PBEsol predicts that the (001) YbAuIn2 surface (space group Cmcm) (d_slab = 11.3 Å) has an E_surf of 1.08 J m-2.